Calculated properties

Compound & Symmetry & Case & Method & Total spin moment m$_{s}$ of the cell [Bohr magnetons] & Maximum local spin moment [Bohr magnetons] \\
\hline
GeO$_{2}$ & C2/m & vanadium-for-Ge substitution (5-fold site), site fraction 1/12 & DFT (r2SCAN) & 1 & 0.704 \\